Calculations on Cu<sub>4</sub>LiNi<sub>7</sub> [Pmm2] with r²SCAN yield an average distance from Li to its 12 nearest neighbors of 2.492 Å.